Calculated properties

compound  system  functional  remark  result
Si(110):H (1 H per top Si)  etch step (*Si)(*SiH)Si(OH)2 + H2O(g) + H2O(g) → (*SiH)Si(OH)3 + *SiH + H2O(g) (H2O breaking the Si-Si back bond, with a second H2O as the proton's relay; once the site has reacted with 1 H2O), lateral cell size: 1.25 nm²  r2SCAN+rVV10  the relay never takes the proton; the saddle covers only a later part of the step  Si-O distance at the transition state (a bond that the reaction forms) 1.86 Å; O-H distance at the transition state (a bond that the reaction forms) 1.12 Å; Si-H distance at the transition state (a bond that the reaction forms) 1.50 Å; O-H distance at the transition state (a bond that the reaction breaks, shorter of two) 1.33 Å; O-H distance at the transition state (a bond that the reaction breaks, longer of two) 2.61 Å; Si-Si distance at the transition state (a bond that the reaction breaks) 5.10 Å
α-cristobalite SiO2(101) with 4.9 NH2 per nm²  etch step (*O)3Si(OH) + H2O(g) → (*O)2Si(OH)2 + *OH (H2O breaking the Si-O back bond), 1.63 nm² cell  r2SCAN+rVV10  the surface is metastable, as it has a lower form  Si-O distance at the transition state (a bond that the reaction forms) 1.77 Å; O-H distance at the transition state (a bond that the reaction forms) 1.26 Å; O-H distance at the transition state (a bond that the reaction breaks) 1.16 Å; Si-O distance at the transition state (a bond that the reaction breaks) 2.04 Å; lower bound on the transition state's imaginary frequency 807 cm-1